DFT results

tetragonal Ag$_4$Si (P$\bar{4}$2$_1$c, tetragonal), (1 1 0) facet, 7.7 Å film
functional: v2-sregTM
remark: doubtful
density of states within about 0.2 eV of the Fermi level: 0.242 states/eV per atom

trigonal Ag$_2$Cu (P$\bar{3}$m1, trigonal)
functional: r2SCAN
density of states within about 0.4 eV of the Fermi level: 0.271 states/eV per atom

Rh$_3$Ni$_4$, (001) surface slab, about 12 Å thick ({100} on the underlying cubic axes)
functional: HSE06
density of states within about 0.2 eV of the Fermi level: 0.520 states/eV per atom
spin polarisation near the Fermi level: -50.23 %
largest spin moment on one atom: 1.123 μB

orthorhombic CaSn$_2$O$_3$ (Pnma, orthorhombic), N-for-O substitution (NO) (site 2 of 2), 4.17% N
functional: LDA
net spin moment of the cell: 1 μB
largest spin moment on one atom: 0.498 μB